Simulation summary

According to r²SCAN, AgRu(SO₄)₂ (C2/m) has a bulk modulus of 53 GPa.

According to r2SCAN+U, SrLaCrSnO₆ (Pc) has a bulk over shear modulus of 1.97, a longitudinal sound speed of 6.68 km/s, a transverse sound speed of 3.67 km/s, a mean sound speed of 4.09 km/s, a Debye temperature of 524 K and a minimum lattice thermal conductivity of 1.4 W/(m K).

According to r²SCAN, Li₂TlPS₄ (I4̄2m) has a calculated least direct gap with spin-orbit coupling of 2.60 eV.

According to r2SCAN+rVV10, Ba₂ThUS₆ (P2₁/c) has a magnetisation of 0.081 T.